At the rVV10 level, S on the Se site (SSe) (site 2 of 4) in GaPSe4 (space group P-1) (on 1 of 24 sublattice sites) shows a lattice constant a of 6.158 Å, a lattice constant b of 6.297 Å, a lattice constant c of 10.41 Å, a mean distance from the doped site to its 2 nearest neighbours of 2.218 Å and a change in volume per atom of -0.091 %. At the r2SCAN meta-GGA level, the neutral Br vacancy (VBr) in Rb2NaRhBr6 (space group P-3m1) (30-atom supercell) shows a largest shift of a host atom of 0.229 Å. At the DFT-LDA level, a neutral Sb-on-Al antisite (SbAl) (next to 3 As and 1 Sb) in ordered Ga0.75Al0.25As0.375Sb0.625 (space group Pm) (32-atom host supercell, chemical potentials taken from the elemental phases) (remark: doubtful: it includes the strain energy of another functional's geometry) shows a formation energy of 1.96 eV. At the r2SCAN meta-GGA level, ScPtPdZn (space group I-4m2) shows a density of states within about 0.2 eV of the Fermi level of 0.345 states/eV per atom and a mean Fermi velocity of 6.270 10⁵ m/s. At the r2SCAN meta-GGA level, the neutral Co vacancy (VCo) in CoFe (space group P-6m2) (36-atom supercell) shows a mean outward shift of the defect site's first shell of neighbours of -0.058 Å and a largest shift of a host atom of 0.079 Å. At the HSE06+D3(BJ) level, a two-dimensional (2D) nanosheet of VSn2PtS8 (space group Cm) (1L) shows a largest spin moment on one atom of 1.121 μB. At the HSE06 hybrid DFT level, Ga5Al2Sb7 (space group R3m) shows a calculated widest gap near the Fermi level of 0.941 eV and a calculated gap between filled and empty levels of 0.941 eV. According to r2SCAN+rVV10, Mn at a substitutional site (MnGe) (site 1 of 2) in germanium (space group P4_32_12) (on 1 of 48 sublattice sites) has a net spin moment of the cell of 3 μB and a largest spin moment on one atom of 3.833 μB. According to HISS+SOC, Sc3Au2AlZn3 (space group Cm) (remark: doubtful: it includes the strain energy of another functional's geometry) has an energy of mixing from Sc3Au2Zn4 and Sc3Au2Al4 in the C2/m structure of -13.10 meV/atom. According to optB88-vdW, BaYBi(100) (space group I4/mmm) (9.8 Å slab) has a work function of 2.15 eV. According to DFT (PBEsol), a thin film exposing the (101) face of Pt4Au (≈10-Å-thick layer, film plane {531} in the underlying cubic frame, outermost Pt exchanged for Pd) has a density of states within about 0.2 eV of the Fermi level of 1.509 states/eV per atom. According to rev-vdW-DF2, TaWMoSi6(110) (space group I4mm) (9.1 Å slab) has a calculated band gap of 0.00 eV. At the GW (G₀W₀@r2SCAN) level, Sr2AlBiO6 (space group P2_1/c) shows a calculated gap between filled and empty levels of 2.937 eV. At the vdW-DF level, Pd on the Ni site (PdNi) in ZrNi3S3 (space group R-3) (on 1 of 12 sublattice sites) (remark: doubtful: it includes the strain energy of another functional's geometry) shows a substitution energy of 0.41 eV. According to r2SCAN+D3(BJ), ordered Al0.5In0.5B3N3P (space group C2) (remark: doubtful) has a mean electron effective mass of 0.85 m_e. According to DFT-LDA, Cs2HgClBr3(100) (space group Immm) (13.6 Å slab) has an electron affinity of 4.35 eV. According to r2SCAN meta-GGA, the neutral Pt vacancy (VPt) (next to 5 Al and 3 Ni) in Pt2NiAl3 (space group R3m) (24-atom supercell) has a mean outward shift of the defect site's first shell of neighbours of -0.216 Å and a largest shift of a host atom of 0.340 Å. According to rev-vdW-DF2, GeSbTe3 (space group Cm) has a density of states within about 0.4 eV of the Fermi level of 0.531 states/eV per atom. According to r2SCAN meta-GGA, the neutral Ta vacancy (Vac_Ta) (site 1 of 4) in VTa4NbC6 (space group P3m1) (48-atom supercell) has a density of states within about 0.4 eV of the Fermi level of 0.328 states/eV per atom. According to r2SCAN meta-GGA, Hg on the In site (HgIn) in Mg2InPN4 (space group Pmn2_1) (on 1 of 8 sublattice sites) has a net spin moment of the cell of 1 μB and a largest spin moment on one atom of 0.346 μB. At the rVV10 level, a two-dimensional (2D) nanosheet of CBiO3 (space group R-3m) (1L) shows an electron affinity of 3.30 eV. At the SevenNet-0 (machine-learned potential) level, Cs2Cd2OSe2 (space group P-1) shows a volume of 31.3 Å³/atom. According to HSE06 hybrid DFT, SrAuZn (space group Pnma) has a calculated band gap of 0.00 eV. According to HISS, the (101) surface of ScCuOS (space group P4/nmm) (16.5 Å film) has an ionization energy of 5.37 eV. According to MACE-MPA-0+D3(BJ) (machine-learned potential), stannite-type silver zinc tin sulfide has an elastic constant C44 of 20.33 GPa, a Poisson's ratio (Hill average) of 0.392, a longitudinal speed of sound in a polycrystal of 4.048 km/s, a transverse speed of sound in a polycrystal of 1.708 km/s and an elastic Debye temperature of 203.4 K. At the optPBE-vdW level, the (11-20) surface of La2Pd2SiAs (space group P-6m2) (8.6 Å film) shows a work function of 3.94 eV. At the HSE06 hybrid DFT level, TaVSi(001) (space group Pnma) (11.8 Å slab) shows a calculated band gap of 0.00 eV. According to HISS+SOC, a thin film exposing the (100) face of IrZn8 (≈8-Å-thick layer, film plane {110} in the underlying cubic frame, outermost Zn exchanged for Ag) has a work function of 4.16 eV. According to HSE06 hybrid DFT, HoAu2(001) (space group I4/mmm) (9.0 Å slab) has a net magnetic moment of 1.42 μB/atom. According to r2SCAN meta-GGA, Ba2PtPd(100) (space group P2_1/m) (17.1 Å slab) has a mean distance to the nearest neighbour of 2.981 Å, a distance between the film's outermost nuclei of 15.04 Å and a shortest distance between two atoms of 2.781 Å. According to DFT-LDA, Zn on the Mg site (ZnMg) in Mg2ScPd2 (space group P-3m1) (on 1 of 12 sublattice sites) has a density of states within about 0.4 eV of the Fermi level of 0.545 states/eV per atom. According to r2SCAN+D3(BJ), a two-dimensional (2D) nanosheet of Ge3AsP2 (space group C2/m) (1L) has a mean distance to the nearest neighbour of 2.351 Å, a height between the outermost atoms of 4.825 Å, a lattice constant a of 3.657 Å and a lattice constant b of 21.41 Å.